Computed values

amorphous InGaZnO4 (cooled at 270 K/ps), In atom (bonded to 6 O at 2.05 to 2.54 Å), defect-free, quenched sample 4 | LAK on r²SCAN geometries (remark: such values missed their lab check, which had only other elements; a learned potential made the glass) | ¹¹⁵In quadrupolar coupling constant C_Q: 130 MHz